First-principles data

orthorhombic Ag3CuIn [Pnma]
functional: PBEsol
formation energy per atom: 0.00 eV atom⁻¹